Calculated properties

Crystal  Symmetry  Theory  Result
Rb2AlBr5  I4mm  r2SCAN with spin–orbit coupling  valence spin splitting 6 meV; valence spin splitting coefficient α 0.13 eV Å; conduction spin splitting 0.00 meV
Cs2Y2ZrS6  C2/m  r2SCAN with spin–orbit coupling  valence spin splitting 0.00 meV; valence spin splitting coefficient α 0.00 eV Å; conduction spin splitting 0.00 meV; conduction spin splitting coefficient α 0.00 eV Å
Li4GaBr5  P3m1  r2SCAN with spin–orbit coupling  valence spin splitting 110 meV; conduction spin splitting 6 meV; conduction spin splitting coefficient α 0.13 eV Å
La2MgHfO6  P21/c  r2SCAN with spin–orbit coupling  valence spin splitting 0.00 meV; valence spin splitting coefficient α 0.00 eV Å; conduction spin splitting 0.00 meV; conduction spin splitting coefficient α 0.00 eV Å